crystal	system	functional	remark	segregation energy from a substitutional site in bulk Cu (negative if bound) (most stable site) [eV]
interfacial Ar in the Cu(111)/N-TiN(111) coincidence interface (N-terminated TiN)	one solute atom per 0.66 nm², matched at 4:3 surface cells, rotated by 30°, TiN strained by -2.4% and -2.4%	r2SCAN meta-GGA	not checked against measurements; an idealized interface, with no sites tried inside the TiN	-0.76
argon at the commensurate interface between Cu(111) and the Ta-terminated (0001) surface of trigonal Ta₂N	one solute atom per 0.72 nm², matched at 13:9 surface cells, rotated by 13.9°, Ta2N strained by -1.2% and -1.2%	DFT (PBEsol)	not checked against measurements; an idealized interface, with no sites tried inside the Ta2N	-0.35